First-principles data

We ran LDA on CdSe [P6_3/mmc, no. 194] (remark: doubtful) and found that its DOS near E_F (about ±0.2 eV) is 0.049 states/eV per atom.
We ran PBE+D3 on rhombohedral Sb ((0001)-plane biaxial strain: +1%) (remark: doubtful) and found that its DOS near E_F (about ±0.2 eV) is 0.064 states/eV per atom.
We ran WC on Ni2PdIn3 [Cmmm] (+2% biaxial strain in the (001) plane) and found that its DOS near E_F (about ±0.2 eV) is 0.539 states/eV per atom, its strain energy per atom is 10.79 meV/atom and its avg. in-plane stress (+ = tension) is 4.262 GPa.
When TiMoSSe3 [P3m1, no. 156] (external pressure of 3 GPa) is calculated with rev-vdW-DF2, the DOS near E_F (about ±0.2 eV) is 0.360 states/eV per atom.
We ran r2SCAN+rVV10 on PtBeS3 [Cmcm, no. 63] (external pressure of 4 GPa) (remark: doubtful) and found that its DOS near E_F (about ±0.2 eV) is 0.059 states/eV per atom.
We ran r2SCAN+rVV10 on Sn2Ge5C [R3m, no. 160] and found that its DOS near E_F (about ±0.2 eV) is 0.073 states/eV per atom.
When CdSn3S4 [P4mm] (at 4 GPa) is calculated with LDA, the DOS near E_F (about ±0.2 eV) is 0.262 states/eV per atom.
When Fe2ThH2 [P6/mmm, no. 191] is calculated with optB86b-vdW, the DOS near E_F (about ±0.2 eV) is 0.704 states/eV per atom, the spin polarization ratio near the Fermi energy is -18.28 % and the highest spin moment of any atom is 2.082 μB.
We ran r2SCAN+D3(BJ) on SnCu4N4 [P-43m, no. 215] and found that its DOS near E_F (about ±0.2 eV) is 0.682 states/eV per atom.
We ran WC on YSc [P-6m2] and found that its DOS near E_F (about ±0.2 eV) is 1.877 states/eV per atom and its Fermi velocity averaged over the Fermi surface is 2.651 10⁵ m/s.
When CuCoTi2 [P4/mmm, no. 123] is calculated with r2SCAN, the DOS near E_F (about ±0.2 eV) is 0.689 states/eV per atom, the Fermi velocity averaged over the Fermi surface is 3.301 10⁵ m/s and the highest spin moment of any atom is 1.346 μB.
When WZrHfC [P-6m2, no. 187] (uniaxially strained by -2% along [0001]) is calculated with TPSS, the DOS near E_F (about ±0.2 eV) is 0.870 states/eV per atom.
When simple cubic Si is calculated with PBEsol, the DOS near E_F (about ±0.2 eV) is 0.425 states/eV per atom.
We ran SCAN on CSi9 [R3m, no. 160] and found that its DOS near E_F (about ±0.2 eV) is 0.028 states/eV per atom.
When Al2Ga3N3P2 [R3m] is calculated with LDA (remark: doubtful), the DOS near E_F (about ±0.2 eV) is 0.076 states/eV per atom.
We ran PBEsol on Nb3CrC2N2 [Cm] and found that its DOS near E_F (about ±0.2 eV) is 0.349 states/eV per atom.
We ran r2SCAN on Ni8CN [P4/mmm, no. 123] and found that its DOS near E_F (about ±0.2 eV) is 1.225 states/eV per atom, its spin polarization ratio near the Fermi energy is -62.00 % and its highest spin moment of any atom is 0.813 μB.
We ran PBE on Ni3Cu3Si2 [R-3m] and found that its DOS near E_F (about ±0.2 eV) is 0.412 states/eV per atom.
When a nanosheet of Ga2MnS4 is calculated with PW91, the DOS near E_F (about ±0.2 eV) is 0.286 states/eV per atom, the spin polarization ratio near the Fermi energy is 14.60 % and the highest spin moment of any atom is 3.889 μB.
When Al2IrCo [Fm-3m, no. 225] (in the LiIrAl2 lattice) is calculated with r2SCAN, the DOS near E_F (about ±0.2 eV) is 0.358 states/eV per atom, the Fermi velocity averaged over the Fermi surface is 6.226 10⁵ m/s, the spin polarization ratio near the Fermi energy is 26.34 % and the highest spin moment of any atom is 0.994 μB.
When Ga2AgLi [Fm-3m, no. 225] is calculated with vdW-DF2, the DOS near E_F (about ±0.2 eV) is 0.353 states/eV per atom, the Fermi velocity averaged over the Fermi surface is 11.46 10⁵ m/s, the elastic stiffness coefficient c11 is 31.74 GPa, the elastic stiffness coefficient c12 is 35.10 GPa and the elastic stiffness coefficient c44 is 12.54 GPa.
When orthorhombic CrB (uniaxially strained by -1% along [010]) is calculated with WC, the DOS near E_F (about ±0.2 eV) is 0.671 states/eV per atom and the Fermi velocity averaged over the Fermi surface is 3.382 10⁵ m/s.
When TiHfSSe3 [P3m1, no. 156] (uniaxially strained by +1.5% along [11-20]) is calculated with vdW-DF2 (remark: doubtful), the DOS near E_F (about ±0.2 eV) is 0.127 states/eV per atom.
When Al2CuNi [P4/mmm, no. 123] is calculated with PBE, the DOS near E_F (about ±0.2 eV) is 0.238 states/eV per atom and the Fermi velocity averaged over the Fermi surface is 8.978 10⁵ m/s.
We ran PBEsol on NiVSi [F-43m, no. 216] ((111) in-plane biaxial strain of +4.5%, no out-of-plane cell relaxation) and found that its DOS near E_F (about ±0.2 eV) is 1.381 states/eV per atom, its Fermi velocity averaged over the Fermi surface is 1.217 10⁵ m/s, its spin polarization ratio near the Fermi energy is 86.97 %, its highest spin moment of any atom is 0.782 μB and its avg. in-plane stress (+ = tension) is 15.62 GPa.
When Mn2ScInO6 [P-3m1, no. 164] ((0001)-plane biaxial strain: -2.4%) is calculated with LDA, the DOS near E_F (about ±0.2 eV) is 0.142 states/eV per atom, the spin polarization ratio near the Fermi energy is -11.76 % and the highest spin moment of any atom is 3.555 μB.
We ran PBEsol on Zn3Au [Pm-3m, no. 221] and found that its DOS near E_F (about ±0.2 eV) is 0.242 states/eV per atom, its Fermi velocity averaged over the Fermi surface is 13.37 10⁵ m/s, its G_VRH is 24.81 GPa, its Young's modulus (Voigt–Reuss–Hill average) is 69.57 GPa, its elastic stiffness coefficient c11 is 150.0 GPa and its elastic stiffness coefficient c12 is 102.6 GPa.
We ran PBE+SOC on Cu2La [P6/mmm, no. 191] (external pressure of 1 GPa) and found that its DOS near E_F (about ±0.2 eV) is 0.650 states/eV per atom and its Fermi velocity averaged over the Fermi surface is 5.135 10⁵ m/s.
We ran rVV10 on Sn2WS6 [P-3m1, no. 164] and found that its DOS near E_F (about ±0.2 eV) is 0.210 states/eV per atom.
We ran PBE on PbGe [P6_3mc, no. 186] and found that its DOS near E_F (about ±0.2 eV) is 0.121 states/eV per atom.
When HgCdAsCl [P3m1, no. 156] (external pressure of 1.5 GPa) is calculated with PBE, the DOS near E_F (about ±0.2 eV) is 0.166 states/eV per atom.
When Ti2ZrN2O [I4mm, no. 107] ((100)-plane biaxial strain: +0.5%) is calculated with RPBE, the DOS near E_F (about ±0.2 eV) is 0.522 states/eV per atom, the strain energy per atom is 0.632 meV/atom and the avg. in-plane stress (+ = tension) is 1.683 GPa.